Computed values

## α-cristobalite SiO2(101) with a single-silanol density of 4.9 nm⁻², loss peak (mostly the umbrella of CH3 bonded to Si) in the infrared difference spectrum (after less before, reacting groups only, field normal to the surface, 20 cm-1 line width) of the step O-SiMe3* + AlCl3 → O-AlCl2* + SiMe3Cl (earlier: SiMe3(NMe2) binds at O-H and loses NMe2 as HNMe2), supercell cross-section 1.6 nm²
r2SCAN+rVV10 results
remark: not checked against measurements; the product may have lower forms
loss of infrared intensity per cell, expressed as that of a single line of equal height: 7.7 km/mol